With r2SCAN, we obtain for the fcc Ir(111) / 2 atomic planes of bcc W(110) / fcc Ir(111) junction (listed from the bottom up, matched at 15:14:15 surface cells, strained by up to 1.8%, each crystal's close-packed rows turned from the last one's by 11° then 11°, the two leads twinned) (remark: an idealized interface) a bottom Ir net Bader charge per unit interface area of -5.2 e/nm², an areal Bader charge density of the W of 10.3 e/nm² and a net Bader charge of the upper Ir normalised to interface area of -5.2 e/nm².